{"compound": "Mg3VO4", "space_group": "No. 65", "method": "SevenNet-0 (machine-learned potential)", "volume [Å³/atom]": 9.9}